Formula & Space group & Functional & Result \\
\hline
lithium bismuth mercury fluoride LiBiHgF6 & P-31c & r2SCAN & formation energy from the elements -2.34 eV atom⁻¹ \\
intermetallic Ta5Mn4Rh & P4/mmm & r2SCAN & average volume per atom 14.5 Å³/atom \\